r2SCAN run on orthorhombic Fe6AlGa (space group No. 59), SL with (m, n) = (2, 2) finished: net magnetic moment μ = 1.77 μB/atom
LDA run on trigonal Fe2In (space group No. 164) finished: net magnetic moment μ = 1.48 μB/atom
LAK run on tetragonal Hf4MnFeIr2 (space group No. 123), SL with (m, n) = (1, 1) finished: net magnetic moment μ = 0.11 μB/atom
WC run on tetragonal NiPtAuZn (space group No. 123), SL with (m, n) = (2, 2) finished: net magnetic moment μ = 0.08 μB/atom
LDA run on tetragonal MnCo2Al4 (space group No. 123) (remark: not the ground state) finished: net magnetic moment μ = 0.19 μB/atom
r2SCAN+D3(BJ) run on monoclinic ZrTaNbMoS8 (space group No. 6), SL with (m, n) = (2, 2) finished: net magnetic moment μ = 0.00 μB/atom
PBEsol run on Eu4Bi2O (space group I4/mmm) finished: net magnetic moment μ = 4.00 μB/atom
LDA run on tetragonal Zr2Co (space group No. 139) finished: net magnetic moment μ = 0.08 μB/atom
PBEsol run on monoclinic SrCaIr2O6 (space group No. 12), SL with (m, n) = (2, 2) finished: net magnetic moment μ = 0.04 μB/atom
r2SCAN run on tetragonal Nd2CdHg (space group No. 123), SL with (m, n) = (1, 1) (remark: doubtful: the cells may be in different spin or electronic states, so their differences needn't come from the stated change) finished: net magnetic moment μ = 1.86 μB/atom
MS1 run on hexagonal ZrMnGaC (space group No. 187) finished: net magnetic moment μ = 0.36 μB/atom
BLYP run on tetragonal FeNi4 (space group No. 87) finished: net magnetic moment μ = 1.02 μB/atom [experiment: FeNi4 (fcc, Fm-3m): saturation moment per atom = 1 μB (0 K)]
HSE03 run on monoclinic BaSrEuBi2 (space group No. 10), SL with (m, n) = (1, 1) finished: net magnetic moment μ = 1.40 μB/atom
PBEsol run on trigonal LaAmI6 (space group No. 147), SL with (m, n) = (2, 2) finished: net magnetic moment μ = 0.75 μB/atom
r2SCAN run on Nb2Fe (space group I4/mmm) finished: net magnetic moment μ = 0.28 μB/atom
r2SCAN run on triclinic FePtCo2Mn4Pd4 (space group No. 1), SL with (m, n) = (2, 2) (remark: not the ground state) finished: net magnetic moment μ = 2.07 μB/atom
LDA+SOC run on hexagonal MnCrB4 (space group No. 191), SL with (m, n) = (2, 2) finished: net magnetic moment μ = 0.35 μB/atom
WC run on tetragonal ZrTiMn2Co2 (space group No. 115), SL with (m, n) = (2, 2) finished: net magnetic moment μ = 0.41 μB/atom
r2SCAN run on tetragonal IrCo4 (space group No. 87) finished: net magnetic moment μ = 1.65 μB/atom
PBEsol run on tetragonal Co4Si (space group No. 87) finished: net magnetic moment μ = 0.81 μB/atom
PBEsol run on tetragonal Fe2MnPt2Ni (space group No. 99) (remark: not the ground state) finished: net magnetic moment μ = 1.76 μB/atom
LDA run on Fe4Ni2AlGa (space group P-4m2), 2 + 2 superlattice finished: net magnetic moment μ = 1.14 μB/atom
r2SCAN+rVV10 run on NpO2F2, isolated sheet, bilayer, 0° twist, O atop O finished: net magnetic moment μ = 0.20 μB/atom
PBEsol run on tetragonal MnCo2Al2Ga2 (space group No. 123), SL with (m, n) = (2, 2) finished: net magnetic moment μ = 0.23 μB/atom